Calculated properties

Task: estimate the MACE-MPA-0 (machine-learned potential) result for La2CoGaSb [No. 123] (remark: without LO-TO splitting).
Answer: top zone-centre optical mode 296 cm^-1

Task: estimate the DFT-PBEsol result for Mg2NiAu4 [No. 139] (remark: without LO-TO splitting).
Answer: top zone-centre optical mode 297 cm^-1